Computed values

Q: What does HSE give for TiV2Ru (Immm)?
A: The theoretical band-gap energy is 0.00 eV.

Task: estimate the GGA-PBEsol result for Ba4SbICl4 (Cm) (uniaxial strain ε = +1.5% along [010]).
Answer: ΔE vs. the undeformed cell 0.686 meV atom⁻¹ and uniaxial normal stress (compression negative) 0.395 GPa

Q: What does EAM (force field) give for CuAg3 (P-6m2)?
A: The lowest optical phonon frequency at Γ (imaginary shown as negative) is 51.19 1/cm.

Q: What does r²SCAN give for ordered Sn0.5Si3Ge2.5C (R3m)?
A: The lowest optical phonon frequency at Γ (imaginary shown as negative) is 48.08 1/cm.

Task: estimate the r²SCAN result for HfTa5N6 (P-6m2) (using the HfZr5N6 cell parameters).
Answer: electronic DOS in a window of about ±0.4 eV centered on the Fermi energy 0.283 states/eV per atom

Task: estimate the PBEsol+DMFT result for TaMn2S6 (C2/m).
Answer: largest long-lived d-shell local moment in the paramagnetic state 2.685 μB and maximum instantaneous local moment of a d shell 3.012 μB

Task: estimate the r²SCAN0 result for Na3Ag3Sb2 (R-3m) (uniaxial strain ε = +1% along [0001]).
Answer: theoretical band-gap energy 1.63 eV

Task: estimate the PBEsol+SOC result for half-Heusler ErPtBi.
Answer: electronic DOS in a window of about ±0.2 eV centered on the Fermi energy 2.476 states/eV per atom, largest atomic spin magnetic moment 2.454 μB and magnitude of the largest atomic orbital magnetic moment 3.313 μB

Q: What does r²SCAN give for Ba2SrLa3Ca6 (I4mm) (-1.5% equibiaxial strain in (110))?
A: The electronic DOS in a window of about ±0.4 eV centered on the Fermi energy is 1.409 states/eV per atom, the ΔE vs. the undeformed cell is 1.282 meV atom⁻¹ and the average in-plane stress (tensile positive) is -0.307 GPa.

Q: What does HSE give for PdAl2 (Fm-3m)?
A: The ΔE_f is -0.72 eV atom⁻¹.

Q: What does r²SCAN give for Na3Cd2Cl7 (I4/mmm) (remark: doubtful)?
A: The hole effective mass (harmonic mean over directions) is 2.106 m_e.

Q: What does MACE-MPA-0 (machine-learned potential) give for HfMn2Cu2Zn (Imm2)?
A: The ΔE_f is -0.04 eV atom⁻¹.

Q: What does GGA-PBEsol give for ordered Al1.5In0.5S3 (Cm) (+3% (001) biaxial strain, out-of-plane dimension fixed)?
A: The static dielectric constant is 7.1.

Q: What does GGA-PBEsol give for YbWO4 (Cmmm) (remark: doubtful)?
A: The average volume per atom is 12.7 Å3/atom.

Q: What does sX-LDA give for stannite Cu2CdSiTe4?
A: The theoretical band-gap energy is 1.28 eV.

Task: estimate the LDA result for CuAl2Se3I (Cm) (at 4 GPa).
Answer: average volume per atom 22.5 Å3/atom

Q: What does GGA-PBEsol give for Cs3KH4 (Pm-3m)?
A: The ΔE_f is -0.18 eV atom⁻¹.

Q: What does HSE give for Li5HF4 (R-3m) (+3% (0001) biaxial strain, out-of-plane dimension fixed)?
A: The theoretical band-gap energy is 6.37 eV.

Q: What does LDA give for Ag3Sb (Pmmn) (+2.25% equibiaxial strain in (010))?
A: The electronic DOS in a window of about ±0.2 eV centered on the Fermi energy is 0.245 states/eV per atom.

Measurements on unstrained MnAlGe (Cu2Sb type, P4/nmm) find a saturation moment per atom of 0.567 μB.
Q: What does r²SCAN give for Cu2Sb-type manganese aluminum germanide (-1% equibiaxial strain in (110))?
A: The net magnetization is 0.78 μB per atom.

Task: estimate the r²SCAN0 result for ordered In0.4Ga0.6N (Imm2).
Answer: average volume per atom 12.7 Å3/atom

Task: estimate the HISS result for TiWNbC3 (P3m1).
Answer: lowest optical phonon frequency at Γ (imaginary shown as negative) 107.0 1/cm

Task: estimate the PET-OMat-S (machine-learned potential) result for FeWF6 (Fm-3m) (remark: without LO-TO splitting).
Answer: top zone-centre optical mode 633 1/cm

In experiments on Cu (Fm-3m), the resistivity is 1.67 μΩ cm (fcc, 293 K).
Q: What does r²SCAN give for fcc copper?
A: The electron-phonon resistivity at 300 K is 1.7 μΩ-cm.

Task: estimate the HSE result for magnesium polonide (MgPo) (F-43m) (remark: without LO-TO splitting).
Answer: top zone-centre optical mode 218 1/cm

Task: estimate the r²SCAN+D4 result for LiTlS (P3m1) ([0001]–[1-100] shear strain: +2.25%) (remark: without LO-TO splitting).
Answer: top zone-centre optical mode 382 1/cm

Q: What does r²SCAN give for GaAl2B2N5 (R3m)?
A: The electron effective mass m* is 0.42 m_e.

Q: What does GGA-PBEsol give for WMoRu5Ir (Amm2)?
A: The Debye temperature Θ_D from the average sound velocity is 509.3 K.

Task: estimate the HSE result for TiSiO4 (Cmmm) (at 10 GPa).
Answer: theoretical band-gap energy 2.70 eV

Task: estimate the SOGGA11 result for Ti3Rh2Pt (P4/mmm).
Answer: C33 270.4 GPa, C44 57.37 GPa, polycrystalline Poisson's ratio ν (Hill average) 0.376, polycrystalline P-wave velocity 5.082 km s⁻¹, shear sound speed (polycrystalline) 2.263 km s⁻¹ and Debye temperature Θ_D from the average sound velocity 305.9 K

Task: estimate the PBEsol+DMFT result for Pb2Fe2OS2F2 (I4/mmm) (at 6 GPa).
Answer: largest long-lived d-shell local moment in the paramagnetic state 3.751 μB and maximum instantaneous local moment of a d shell 3.788 μB

Task: estimate the TASK result for ordered Mg0.5Cd0.5S0.75Se0.25 (Cm).
Answer: hole effective mass (harmonic mean over directions) 0.683 m_e